First-principles data

When the reaction N-H* + MoO2Br2 → N-MoO2Br* + HBr on amorphous Si3N4 with 4.3 NH2 and 4.3 NH per nm² (1.16 nm² cell, gas at 10 Pa) is calculated with transition-state theory on HSE06-D3(BJ)//r2SCAN+rVV10 (remark: r2SCAN+rVV10 missed its lab check on sticking probabilities; its edge-sharing tetrahedra may be unusually reactive; one patch of a glass that a learned potential made; the slab has a lower form; with estimated vibrations), the log10 of the first-order rate constant for reaction of the adsorbed species, in s⁻¹, at 250 °C is 8.1.
When the reaction O-H* + SnCl4 → O-SnCl3* + HCl on dehydrated amorphous SiO₂ with 1.4 free OH groups per nm² and strained, exposed Si atoms (1.45 nm² cell, gas at 10 Pa) is calculated with transition-state theory on rev-vdW-DF2//r2SCAN+rVV10 (remark: this method missed its lab check on sticking probabilities; one patch of a glass that a learned potential made; the slab has a lower form; with estimated vibrations), the log10 of the first-order rate constant for reaction of the adsorbed species, in s⁻¹, at 250 °C is 4.2.
When the reaction HfCl4 → HfCl3* + Cl* at a full inhibitor layer of aniline (bound by aniline + OH* → C6H6N* + H2O; 4.2 per nm²) on amorphous HfO₂ with 6.7 OH/nm² (1.19 nm² cell, gas at 10 Pa) is calculated with transition-state theory on ωB97M-V//r2SCAN+rVV10 (remark: not checked against measurements; an unconfirmed saddle; one patch of a glass that a learned potential made; other bonds change too; with estimated vibrations), the log10 of the first-order rate constant for reaction of the adsorbed species, in s⁻¹, at 250 °C is -4.4.
We ran transition-state theory on optB88-vdW//r2SCAN+rVV10 on the reaction O-[C4H12NSi]* + MoCp2H2 → O-MoH(C5H5)2* + [C4H12NSi]H (MoCp2H2 = bis(cyclopentadienyl)dihydridomolybdenum) at a full inhibitor layer of bis(dimethylamino)dimethylsilane (bound by SiMe2(NMe2)2 + H* → SiC4H12N* + C2H7N; 1.8 per nm²) on amorphous Al₂O₃ with 7.2 OH/nm² (1.11 nm² cell, gas at 10 Pa) (remark: not checked against measurements; from a constrained structure, not a true saddle; one patch of a glass that a learned potential made; the slab has a lower form; the true top may be higher; with estimated vibrations) and found that its log10 of the first-order rate constant for reaction of the adsorbed species, in s⁻¹, at 250 °C is -15.8.
We ran transition-state theory on rev-vdW-DF2//r2SCAN+rVV10 on the reaction [C5H6O2]H* + Ru(EtCp)(dmpd) → [C5H6O2]Ru(EtCp)* + Hdmpd (Ru(EtCp)(dmpd) = (2,4-dimethylpentadienyl)(ethylcyclopentadienyl)ruthenium) at a full inhibitor layer of acetylacetone (enol) (bound by Hacac → C5H7O2* + ½ H2; 2.5 per nm²), less one molecule per cell, on clean ruthenium (0001) surface (1.57 nm² cell, gas at 10 Pa) (remark: not checked against measurements; with estimated vibrations) and found that its log10 of the first-order rate constant for reaction of the adsorbed species, in s⁻¹, at 250 °C is -5.8.
We ran transition-state theory on rev-vdW-DF2//r2SCAN+rVV10 on the reaction SiH3(NSi2H6) → SiH2(NSi2H6)* + H* at a full inhibitor layer of (dimethylamino)trimethylsilane (bound by SiMe3(NMe2) → SiC5H14N* + ½ H2; 2.0 per nm²), less one molecule per cell, on clean tungsten (110) surface (1.48 nm² cell, gas at 10 Pa) (remark: not checked against measurements; with estimated vibrations) and found that its log10 of the first-order rate constant for reaction of the adsorbed species, in s⁻¹, at 250 °C is 12.7.